Calculated properties

GW (G0W0@r2SCAN) run on double perovskite Ba₂ScNbO₆ finished: theoretical band gap = 4.64 eV
r2SCAN+rVV10 run on Ba2GeSb4S10 (P42/mbc) finished: electron mass (in the ab plane) = 0.40 m_e, electron mass (along c) = 0.65 m_e